Formula, Space group, Case, Method, Result
PtNiCo2Ge2Si2, "Pmm2, no. 25", -, GGA-PBEsol, a 3.108 angstrom; unit-cell parameter b 3.327 angstrom; length of lattice vector c 9.775 angstrom; ρ 9.415 g cm⁻³; mean nearest-neighbor separation 2.366 angstrom
VTiBa2S6, "P-3m1, no. 164", -2% biaxial strain in the (0001) plane, GGA-PBE, a 6.651 angstrom; length of lattice vector c 5.703 angstrom; ρ 4.300 g cm⁻³; mean nearest-neighbor separation 2.571 angstrom; shortest Ba nearest-neighbour distance 3.326 angstrom; largest Ba–ligand distance in the first coordination shell 3.487 angstrom
ordered Sn0.75Ge0.25O2, "C2/m, no. 12", -2.4% uniaxial strain along [010], GGA-PBEsol, a 9.393 angstrom; unit-cell parameter b 6.127 angstrom; length of lattice vector c 4.755 angstrom; ρ 6.757 g cm⁻³; mean nearest-neighbor separation 1.960 angstrom; shortest Sn nearest-neighbour distance 2.016 angstrom
TiSnS, P3m1, -, GGA-PBEsol, a 3.255 angstrom; length of lattice vector c 6.204 angstrom; ρ 5.796 g cm⁻³; mean nearest-neighbor separation 2.548 angstrom